DFT results

compound	space group	system	theory	remark	specific surface energy [J/m2]
SrIrPdGa2	P4/nmm	(100) surface, 6.5 Å film	DFT-LDA	doubtful: it includes the strain energy of another functional's geometry	1.37
CoPt2Cu2	R-3m	(10-11) surface, 4.6 Å film	EAM (force field)	-	2.44